AlMg₂NaS₄ in I4̄2m, +2.4% biaxial strain in the (100) plane
functional: HSE06
calculated E_g (direct): 4.452 eV

hcp Ar in P6₃/mmc, at 8 GPa
functional: r²SCAN+D3(BJ)
remark: without LO-TO splitting
maximum zone-center phonon frequency (no LO-TO splitting): 209 cm⁻¹

LaKSe₂ in P3̄m1
functional: PBEsol
atomic volume: 32.0 A^3/atom

Ti2PdCu in P4/mmm, on the lattice of Sc2PdCu
functional: HSE06
magnetization M: 0.80 μB per atom

B19 AuTi in Pmma, -1% biaxial strain in the (100) plane
functional: EAM (force field)
energy relative to the unstrained structure: 2.027 meV atom⁻¹
average in-plane stress (σ_xx + σ_yy)/2 (tensile > 0): -1.901 GPa

low quartz (SiO₂), +1.5% uniaxial strain along [0001], other dimensions held
functional: LDA
calculated band gap E_g: 5.82 eV
expt.: unstrained SiO2 (quartz, P3121): band gap = 9.0 eV (approximate)

PtTe₃ in P4/mmm
functional: LDA
density of states within about 0.2 eV of the Fermi energy: 0.519 states/eV per atom

B7AlN8 in P3m1
functional: PET-OMat-S (machine-learned potential)
atomic volume: 6.5 A^3/atom

Al₂InP₂As in I4̄m2, -4.5% biaxial strain in the (110) plane
functional: r2SCAN
energy relative to the unstrained structure: 37.19 meV atom⁻¹
average in-plane stress (σ_xx + σ_yy)/2 (tensile > 0): -6.065 GPa

CoTaO3 in R-3
functional: r2SCAN
atomic volume: 11.1 A^3/atom

TaSrP₂O₈ in C2/m
functional: r²SCAN+D3(BJ)-ATM
atomic volume: 13.4 A^3/atom

CoIrV in P6₃/mmc, +1.5% biaxial strain in the (0001) plane, other dimensions held
functional: PBEsol
lowest q = 0 optical phonon frequency ν_opt (minus sign if imaginary): 105.4 cm⁻¹